transition-state theory on HSE06-D3(BJ)//r²SCAN+rVV10 predicts that the reaction O-H* + Hf(NMe2)4 → O-Hf(NMe2)3* + HNMe2 (Hf(NMe2)4 = tetrakis(dimethylamido)hafnium) at a full inhibitor layer of (dimethylamino)dimethyl(octyl)silane (bound by SiMe2(nOct)(NMe2) + H* → SiC10H23* + C2H7N; 2.8 per nm²) on amorphous SiO2 with 4.1 OH per nm² (1.45 nm² cell, gas at 10 Pa) (remark: not checked against measurements; a higher saddle may lie on the way; an unconfirmed saddle; one patch of a glass that a learned potential made; the separated products may be too high; the slab has a lower form; with estimated vibrations) has a log10 of the net rate per site in s⁻¹, ignoring competing reactions (150 °C) of -30.7, a log10 of the net rate per site in s⁻¹, ignoring competing reactions (250 °C) of -25.9 and a log10 of the net rate per site in s⁻¹, ignoring competing reactions (350 °C) of -22.5.

transition-state theory on rev-vdW-DF2//r²SCAN+rVV10 gives the reaction [C4H9S]* + HfCl4 → Cl* + [C4H9S]HfCl3 at a full inhibitor layer of butanethiol (bound by BuSH → C4H9S* + ½ H2; 5.9 per nm²) on clean Cu(100) (surface cell area 1.01 nm², p = 10 Pa) (remark: not checked against measurements; a higher saddle may lie on the way; from a constrained structure, not a true saddle; the true top may be higher; with estimated vibrations) a log10 of the net rate per site in s⁻¹, ignoring competing reactions (150 °C) of -25.8, a log10 of the net rate per site in s⁻¹, ignoring competing reactions (250 °C) of -20.8 and a log10 of the net rate per site in s⁻¹, ignoring competing reactions (350 °C) of -17.4.

transition-state theory on optB88-vdW//r²SCAN+rVV10 predicts that the reaction [C5H14NSi]* + Ru(EtCp)2 → EtCp* + [C5H14NSi]Ru(EtCp)* (Ru(EtCp)2 = bis(ethylcyclopentadienyl)ruthenium) at a full inhibitor layer of (dimethylamino)trimethylsilane (bound by SiMe3(NMe2) → SiC5H14N* + ½ H2; 2.2 per nm²) on clean Ru(10-10) (surface cell area 0.92 nm², p = 10 Pa) (remark: not checked against measurements; from a constrained structure, not a true saddle; its electronic state is in doubt; r2SCAN+rVV10's magnetism here may be an artefact; the final products' energy is unknown; with estimated vibrations) has a log10 of the net rate per site in s⁻¹, ignoring competing reactions (150 °C) of -42.6, a log10 of the net rate per site in s⁻¹, ignoring competing reactions (250 °C) of -34.1 and a log10 of the net rate per site in s⁻¹, ignoring competing reactions (350 °C) of -28.7.

transition-state theory on ωB97M-V//r²SCAN+rVV10 predicts that the reaction O-H* + HfI4 → O-HfI3* + HI at a full inhibitor layer of (dimethylamino)trimethylsilane (bound by SiMe3(NMe2) + H* → SiC3H9* + C2H7N; 2.5 per nm²) on OH-terminated amorphous HfO$_{2}$ (6.7 OH nm⁻²) (surface cell area 1.19 nm², p = 10 Pa) (remark: not checked against measurements; one patch of a glass that a learned potential made; with estimated vibrations) has a log10 of the net rate per site in s⁻¹, ignoring competing reactions (250 °C) of -1.4 and a log10 of the net rate per site in s⁻¹, ignoring competing reactions (350 °C) of -1.3.

transition-state theory on optB88-vdW//r²SCAN+rVV10 predicts that the reaction Mo(PhEt)2 → Mo(PhEt)* + PhEt* (Mo(PhEt)2 = bis(ethylbenzene)molybdenum) on clean Co(0001) (surface cell area 1.47 nm², p = 10 Pa) (remark: r2SCAN+rVV10 missed its lab check on sticking probabilities; a structure isn't fully relaxed; crowded by its periodic images; from a constrained structure, not a true saddle; the adsorbed molecule has a nearly broken bond; with estimated vibrations) has a log10 of the net rate per site in s⁻¹, ignoring competing reactions (150 °C) of 4.2, a log10 of the net rate per site in s⁻¹, ignoring competing reactions (250 °C) of 4.1, a log10 of the net rate per site in s⁻¹, ignoring competing reactions (350 °C) of 4.1 and a log10 of the net rate per site in s⁻¹, ignoring competing reactions (450 °C) of 4.0.

transition-state theory on rev-vdW-DF2//r²SCAN+rVV10 predicts that the reaction O-H* + WCl5 → O-WCl4* + HCl on TiN(111) with a full monolayer of O at the next-layer N lattice sites and 1/3 ML H bonded to O (surface cell area 0.93 nm², p = 10 Pa) (remark: this method missed its lab check on sticking probabilities; a lower path may exist; crowded by its periodic images; includes a surface proton's move; other bonds change too; the adsorbed molecule is an ion) has a log10 of the net rate per site in s⁻¹, ignoring competing reactions (150 °C) of 0.3, a log10 of the net rate per site in s⁻¹, ignoring competing reactions (250 °C) of 0.2, a log10 of the net rate per site in s⁻¹, ignoring competing reactions (350 °C) of 0.0 and a log10 of the net rate per site in s⁻¹, ignoring competing reactions (450 °C) of -0.1.

transition-state theory on optB88-vdW//r²SCAN+rVV10 predicts that the reaction [C4H9S]* + Ru(tmm)(CO)3 → [C4H9S]Ru(tmm)(CO)2* + CO (Ru(tmm)(CO)3 = tricarbonyl(trimethylenemethane)ruthenium) at a full inhibitor layer of butanethiol (bound by BuSH + NH2* → C4H9S* + NH3; 3.4 per nm²), less one molecule per cell, on Si(100)-(2×1):NH$_{2}$,H (one pair per dimer, NH$_{2}$ confined to one side of the dimer row) (surface cell area 1.18 nm², p = 10 Pa) (remark: not checked against measurements; an unconfirmed saddle; the separated products may be too high; with estimated vibrations) has a log10 of the net rate per site in s⁻¹, ignoring competing reactions (150 °C) of -12.1, a log10 of the net rate per site in s⁻¹, ignoring competing reactions (250 °C) of -9.8 and a log10 of the net rate per site in s⁻¹, ignoring competing reactions (350 °C) of -8.2.

transition-state theory on rev-vdW-DF2//r²SCAN+rVV10 predicts that the reaction [O]* + Mo(cht)(CO)3 → [O]Mo(cht)(CO)2* + CO (Mo(cht)(CO)3 = tricarbonyl(cycloheptatriene)molybdenum) at a full inhibitor layer of acetic acid (bound by AcOH → C2H3O* + O* + ½ H2; 3.9 per nm²) on clean Mo(110) (surface cell area 1.54 nm², p = 10 Pa) (remark: not checked against measurements; a spectator ligand has slipped on or left its metal; from a constrained structure, not a true saddle; with estimated vibrations) has a log10 of the net rate per site in s⁻¹, ignoring competing reactions (150 °C) of -12.9, a log10 of the net rate per site in s⁻¹, ignoring competing reactions (250 °C) of -10.5 and a log10 of the net rate per site in s⁻¹, ignoring competing reactions (350 °C) of -9.3.

transition-state theory on r²SCAN+rVV10 predicts that the reaction MoO2(acac)2 → MoO(acac)2* + O* (MoO2(acac)2 = bis(acetylacetonato)dioxomolybdenum) at a full inhibitor layer of aniline (bound by aniline → C6H6N* + ½ H2; 2.7 per nm²) on clean W(110) (surface cell area 1.48 nm², p = 10 Pa) (remark: not checked against measurements; a higher saddle may lie on the way; from a constrained structure, not a true saddle; the product can fall back, so it assumes a further step that takes 1 s; with estimated vibrations) has a log10 of the net rate per site in s⁻¹, ignoring competing reactions (150 °C) of 0.7, a log10 of the net rate per site in s⁻¹, ignoring competing reactions (250 °C) of 0.5 and a log10 of the net rate per site in s⁻¹, ignoring competing reactions (350 °C) of 0.3.

transition-state theory on HSE06-D3(BJ)//r²SCAN+rVV10 gives the reaction O-H* + MoO2Cl2 → O-MoO2Cl* + HCl on Si$_{0.5}$Ge$_{0.5}$(100) with Si–Ge dimers each carrying OH on the Si and H on the Ge, the OH alternating sides along the row (surface cell area 1.22 nm², p = 10 Pa) (remark: r2SCAN+rVV10 missed its lab check on sticking probabilities; a lower, reacted state exists; one random arrangement of the alloy) a log10 of the net rate per site in s⁻¹, ignoring competing reactions (150 °C) of 3.6, a log10 of the net rate per site in s⁻¹, ignoring competing reactions (250 °C) of 2.8, a log10 of the net rate per site in s⁻¹, ignoring competing reactions (350 °C) of 2.2 and a log10 of the net rate per site in s⁻¹, ignoring competing reactions (450 °C) of 1.8.

transition-state theory on optB88-vdW//r²SCAN+rVV10 predicts that the reaction Ru(cymene)* + H2 → Ru(H2)* + cymene on amorphous MoO3 with 4.1 OH per nm² (a model of molybdenum's native oxide), carrying the product of Ru(cymene)(chd) → Ru(cymene)* + chd (surface cell area 1.46 nm², p = 10 Pa) (remark: not checked against measurements; a lower path may exist; a structure isn't fully relaxed; from a constrained structure, not a true saddle; includes a rearrangement of the surface; its electronic state is in doubt; one patch of a glass that a learned potential made; the precursor's own reaction is doubtful; with estimated vibrations) has a log10 of the net rate per site in s⁻¹, ignoring competing reactions (150 °C) of -8.8, a log10 of the net rate per site in s⁻¹, ignoring competing reactions (250 °C) of -6.0, a log10 of the net rate per site in s⁻¹, ignoring competing reactions (350 °C) of -4.3 and a log10 of the net rate per site in s⁻¹, ignoring competing reactions (450 °C) of -3.1.

transition-state theory on optB88-vdW//r²SCAN+rVV10 predicts that the reaction Ru(tmm)(CO)3 → Ru(tmm)(CO)2* + CO (Ru(tmm)(CO)3 = tricarbonyl(trimethylenemethane)ruthenium) at a full inhibitor layer of (dimethylamino)trimethylsilane (bound by SiMe3(NMe2) → SiMe3(NMe2)*; 0.9 per nm²) on amorphous Al$_{2}$O$_{3}$ with 7.2 × 10¹⁴ F atoms/cm² (surface cell area 1.11 nm², p = 10 Pa) (remark: not checked against measurements; one patch of a glass that a learned potential made; the slab has a lower form; with estimated vibrations) has a log10 of the net rate per site in s⁻¹, ignoring competing reactions (150 °C) of -8.5, a log10 of the net rate per site in s⁻¹, ignoring competing reactions (250 °C) of -6.9 and a log10 of the net rate per site in s⁻¹, ignoring competing reactions (350 °C) of -5.7.

transition-state theory on rev-vdW-DF2//r²SCAN+rVV10 predicts that the reaction C4H12NOSi* + H* → C4H13NOSi at a full inhibitor layer of bis(dimethylamino)dimethylsilane (bound by SiMe2(NMe2)2 + H* → SiC4H12N* + C2H7N; 1.9 per nm²) on amorphous RuO$_{2}$ film on Ru(0001) bearing 3.8 OH/nm² (model of the native oxide on Ru) (1.57 nm² supercell) (remark: r2SCAN+rVV10 missed its lab check on layers' densities and losses; its electronic state is in doubt; one patch of a glass that a learned potential made; the loss may only thin the layer) has a log10 of the net rate per site in s⁻¹, ignoring competing reactions (150 °C) of 0.1, a log10 of the net rate per site in s⁻¹, ignoring competing reactions (250 °C) of 3.9, a log10 of the net rate per site in s⁻¹, ignoring competing reactions (350 °C) of 6.5 and a log10 of the net rate per site in s⁻¹, ignoring competing reactions (450 °C) of 8.2.

transition-state theory on rev-vdW-DF2//r²SCAN+rVV10 predicts that the reaction Mo(PhEt)2 → Mo(PhEt)* + PhEt (Mo(PhEt)2 = bis(ethylbenzene)molybdenum) on β-Si3N4(0001) with 6.0 OH and 6.0 NH per nm² (1.50 nm² cell, gas at 10 Pa) (remark: this method missed its lab check on sticking probabilities; a higher saddle may lie on the way; a lower path may exist; an upper limit; the final products' energy is unknown; the product isn't quite the equation's; the slab has a lower form; with estimated vibrations) has a log10 of the net rate per site in s⁻¹, ignoring competing reactions (150 °C) of -19.8, a log10 of the net rate per site in s⁻¹, ignoring competing reactions (250 °C) of -16.3, a log10 of the net rate per site in s⁻¹, ignoring competing reactions (350 °C) of -13.9 and a log10 of the net rate per site in s⁻¹, ignoring competing reactions (450 °C) of -12.2.

transition-state theory on rev-vdW-DF2//r²SCAN+rVV10 gives the reaction C6H6N* + H* → aniline at a full inhibitor layer of aniline (bound by aniline + OH* → C6H6N* + H2O; 3.3 per nm²) on (0001)-oriented hexagonal La$_{2}$O$_{3}$ with a hydroxyl-terminated surface carrying 10.0 OH sites per nm² (1.20 nm² supercell) (remark: r2SCAN+rVV10 missed its lab check on layers' densities and losses; other bonds change too; the loss may only thin the layer; the slab has a lower form; the surface has many forms, and lower ones may exist) a log10 of the net rate per site in s⁻¹, ignoring competing reactions (150 °C) of 4.7, a log10 of the net rate per site in s⁻¹, ignoring competing reactions (250 °C) of 7.1, a log10 of the net rate per site in s⁻¹, ignoring competing reactions (350 °C) of 8.4 and a log10 of the net rate per site in s⁻¹, ignoring competing reactions (450 °C) of 9.1.

transition-state theory on rev-vdW-DF2//r²SCAN+rVV10 predicts that the reaction Mo(CO)2(NO)* + H2 → MoH(CO)2(NO)* + H* (with that H on an atom that held the fragment) on amorphous WO3 with 4.1 OH per nm² (a model of tungsten's native oxide), carrying the product of O-H* + Mo(MeCp)(CO)2(NO) → O-Mo(CO)2(NO)* + MeCpH (surface cell area 1.46 nm², p = 10 Pa) (remark: not checked against measurements; a lower path may exist; includes a rearrangement of the surface; one patch of a glass that a learned potential made; the path was followed in a higher electronic state; the precursor's own reaction is doubtful; the product can fall back, so it assumes a further step that takes 1 s; with estimated vibrations) has a log10 of the net rate per site in s⁻¹, ignoring competing reactions (150 °C) of -19.8, a log10 of the net rate per site in s⁻¹, ignoring competing reactions (250 °C) of -17.7, a log10 of the net rate per site in s⁻¹, ignoring competing reactions (350 °C) of -16.3 and a log10 of the net rate per site in s⁻¹, ignoring competing reactions (450 °C) of -15.3.

transition-state theory on ωB97M-V//r²SCAN+rVV10 gives the reaction O-H* + Ru(EtCp)(NC4H4) → O-Ru(NC4H4)* + EtCpH (Ru(EtCp)(NC4H4) = (ethylcyclopentadienyl)(pyrrolyl)ruthenium) on hydroxylated monoclinic ZrO$_{2}$(-111) with 4.5 bridging OH nm⁻² (surface cell area 1.33 nm², p = 10 Pa) (remark: r2SCAN+rVV10 missed its lab check on sticking probabilities; a higher saddle may lie on the way; an upper limit) a log10 of the net rate per site in s⁻¹, ignoring competing reactions (150 °C) of -17.1, a log10 of the net rate per site in s⁻¹, ignoring competing reactions (250 °C) of -10.8 and a log10 of the net rate per site in s⁻¹, ignoring competing reactions (350 °C) of -7.9.